Calculated properties

Q: What does PBE+D3(BJ) give for SnSSe [P6_3mc] (on the lattice of MoSSe)?
A: The elastic tensor component C11 is 55.11 GPa, the elastic tensor component C12 is 38.64 GPa, the elastic tensor component C13 is 55.52 GPa, the elastic tensor component C33 is 116.9 GPa and the elastic tensor component C44 is -5.73 GPa.